{"compound": "W2HfSnS8", "space_group": "Pmm2", "method": "r²SCAN", "remark": "doubtful: it includes the strain energy of another functional's geometry", "energy of mixing from WSnS4 and WHfS4 in the Pmma structure [meV/atom]": 1.013}